DFT results

α-cristobalite SiO₂(101) with a single-silanol density of 4.9 nm⁻², reaction Si-O-H* + SiH3(NiPr2) → Si-O-SiH3* + HNiPr2 (next cycle's ligand exchange; following O-H* + SiCl4 → O-SiCl3* + HCl and then O-SiCl3* + H2O → O-SiCl2(OH)* + HCl and then O-SiCl2(OH)* + H2O → O-SiCl(OH)2* + HCl and then O-SiCl(OH)2* + H2O → O-Si(OH)3* + HCl; the grafted Si is bonded to one O of the surface), periodic cell with a 1.63 nm² cross section by r²SCAN+rVV10 (remark: the saddle covers only part of the step; charges from the smooth valence density) → Bader partial charge q of the Si reaction center in the transition state 2.69 e, Bader partial charge q of the N reaction center in the transition state -1.39 e
β-Si₃N₄(0001) at a coverage of 6.0 F nm⁻² plus 6.0 NH nm⁻², ligand transfer F* + In(CH3)3 → CH3* + InF(CH3)2, which hands CH3 to a top Si atom (originally bonded to 3 N and 1 F), lateral cell area of 1.50 nm² by r²SCAN+rVV10 → q_Bader(Si, reacting atom) at the TS 3.18 e, q_Bader(F, reacting atom) at the TS -0.89 e, q_Bader(In, reacting atom) at the TS 1.38 e, q_Bader(C, reacting atom) at the TS -0.61 e